Computed values

We ran DFT-r2SCAN on Nb5V5Cr2 [Pmma] ((2,2) superlattice) and found that its mean Nb–neighbor distance (8 nearest neighbors) is 2.759 Å.